Calculated properties

sphalerite-type AlN with Sc occupying 41.7% of the cation sublattice, fully relaxed Al28Sc20N48 supercell, one special quasi-random structure by HSE06 on r2SCAN+rVV10 geometries (remark: not checked against measurements) -> relative energy (wurtzite phase = 0) 158.4 meV per formula unit
Cu surface vacancy at the fcc Cu (111) surface, ideal bulk-truncated surface by PBEsol (remark: not checked against measurements) -> energy of formation, E_f, measured from the bulk 0.92 eV
amorphous indium gallium oxide with an atomic In:Ga ratio of 1:5, Ga atom (bonded to 5 O at 1.88 to 2.18 Å), sample 2, generated by quenching, no defect introduced by r2SCAN with semicore states (remark: such values missed their lab check; a learned potential made the glass) -> nuclear quadrupole coupling constant C_Q of ⁷¹Ga -8.8 MHz
H interstitial in an amorphous In-Zn mixed oxide (In:Zn = 1:3 by moles of metal), q = -1, d(H–Zn) = 1.71 Å, 1.81 Å, d_min(H···O) = 2.68 Å by r²SCAN (remark: a learned potential made the glass; this method's wavenumbers just missed their lab check) -> highest harmonic vibrational frequency of H 1386 cm^-1, q_Bader(H) -0.46 e
amorphous gallium zinc oxide with an atomic Ga:Zn ratio of 1:5, O atom (bonded to 4 Zn; 2.79 Å from the defect) at an O vacancy holding two H (charge 0; as two H on metals; the missing O was bonded to 4 Zn; nearest metals Zn at 1.7 Å, Zn at 1.8 Å, Zn at 2.8 Å, Zn at 2.9 Å and Zn at 3.7 Å) by r²SCAN (remark: not checked against measurements; a learned potential made the glass; with the core hole its sign may differ) -> initial-state O 1s core-level binding energy shift relative to the O average in the defect-free film 0.55 eV, initial-state O 1s core-level binding energy shift relative to the same atom in the defect-free structure 0.38 eV
InGaZnO4 (amorphous, quench rate = 270 K/ps), O atom (neighbours Ga at 1.82 Å (which has 3 O), Ga at 1.95 Å (5 O), In at 2.12 Å (5 O); 2.63 Å from the defect) at an O vacancy holding two H (charge 0; as two H on metals; the missing O was bonded to 2 Ga and 1 Zn; nearest metals Zn at 1.8 Å, Ga at 2.0 Å, Ga at 2.2 Å, In at 3.6 Å and Zn at 3.7 Å) by LAK ΔSCF on r2SCAN geometries (remark: not checked against measurements; a learned potential made the glass; includes a lasting rearrangement of the glass) -> ΔEB(O 1s) with respect to the pristine-film O average 0.06 eV
triclinic Ge4Se3S (P-1), C_S center, chemically ordered alloy by DD-RSH-CAM (remark: a further charge may be stable) -> max. stable charge state q 0.00 e, lowest stable charge state q -2 e
unsupported (010) nanosheet comprising 5 cationic layers of orthorhombic Pca21-ZrO2, polar along c, both faces bare by PBEsol on r2SCAN+rVV10 geometries (remark: not checked against measurements) -> polymorph energy of the bulk from which the slab was cut, measured from the monoclinic (P21/c) bulk 52.3 meV per cation
Ta(HBr)(NH)Br4 adsorbed on the N termination of epsilon-TaN(10-11) by RPBE//rev-vdW-DF2 (remark: the same calculation in rev-vdW-DF2 missed its lab check; some starts fell apart, so it may be short-lived) -> E_f (vs. Ta(s), HBr(g), NH3(g), H2(g)) -4.22 eV
TiBr3 adsorbed on N/Ti-terminated TiN(100) by rev-vdW-DF2 -> d(Ti_ads–N_surf), shortest 1.94 Å, shortest bond between an Ti atom of the adsorbate and an Ti atom of the surface 2.85 Å, d(Br_ads–Ti_surf), shortest 2.74 Å, longest titanium-bromine bond length in the adsorbate 2.49 Å
zinc-blende InP (F-43m), As on In's site, charge +2, no free-carrier scattering, 1e20 defects/cm³ by r2SCAN + T-matrix and Boltzmann transport (remark: this method missed its lab check on dopants that give free carriers; the defect's scattering is probably a little low) -> mean phonon relaxation rate due to defect scattering at 0.5 THz 0.015 ns⁻¹, mean phonon relaxation rate due to defect scattering at 1 THz 0.36 ns⁻¹, mean phonon relaxation rate due to defect scattering at 1.5 THz 7.1 ns⁻¹, mean phonon relaxation rate due to defect scattering at 2 THz 54 ns⁻¹, mean phonon relaxation rate due to defect scattering at 3 THz 85 ns⁻¹
a parallel bilayer of PtS2 on H-MoTe2 in AbA BcA stacking, sites lettered from the bottom, anions in capitals, strained to a common lattice by rev-vdW-DF2 (remark: not checked against measurements; sensitive to the choice of valence shells) -> vdW gap d_vdW (atomic plane to atomic plane) 3.004 Å
Ir(111), with a quarter layer of O in fcc hollows (2×2), C atom (bonded to O and Mo; one of 4 alike) of intact adsorbed Mo(CO)6, coverage 0.98 per nm² by RPBE ΔSCF on r2SCAN+rVV10 geometries (remark: its lab check passed, but had no case like this; partly dissociated, with a bond stretched by over 18%; at best metastable, as a reacted form is lower; a bond of the surface opens) -> C 1s binding energy (referenced to the Fermi level, calibrated to one measured line) 285.92 eV
wurtzite AlN, Sn_Al center, q = +1, defect density 1×10²⁰ cm⁻³, without phonon-carrier scattering by PBEsol (partly with r2SCAN force constants) + T-matrix and Boltzmann transport (remark: the same calculation in r2SCAN missed its lab check on dopants that give free carriers; the defect's scattering is probably a little low) -> average phonon-defect scattering rate at 2 THz due to force-constant changes only 0.072 ns⁻¹, average phonon-defect scattering rate at 3 THz due to force-constant changes only 0.49 ns⁻¹, average phonon-defect scattering rate at 4 THz due to force-constant changes only 1.8 ns⁻¹, average phonon-defect scattering rate at 6 THz due to force-constant changes only 24 ns⁻¹, average phonon-defect scattering rate at 8 THz due to force-constant changes only 39 ns⁻¹, average phonon-defect scattering rate at 12 THz due to force-constant changes only 14 ns⁻¹
MoP (P-6m2), free-standing 0.84 nm thick (10-10) film, 6 atomic layers, unlike faces with the top one P-terminated, with 9.7 H atoms/nm² adsorbed in an ordered layer on the top face, 300 K, current along [1-210] by RPBE on rescaled r2SCAN geometries (remark: not checked against measurements) -> G_ball/W 6.76 G₀/nm, ballistic conductance per unit area 0.619 ×10¹⁵ S/m², ballistic conductance per area normalized to the bulk value 1.03, relative conductivity σ/σ_bulk (constant-τ approximation, same τ for both) 0.612, ballistic conductance relative to the clean film along the same crystal direction 0.880
c-Si, (H_i–Ga_Si) defect complex, charge 0, Cs symmetry, local vibrational mode: the highest of 2, mainly a stretch of Si-H by PBEsol at r2SCAN's lattice (remark: rough, as the stretch pulls hard on its neighbours) -> harmonic wavenumber for a supercell of 64 lattice sites with single-k-point sampling 1977 cm^-1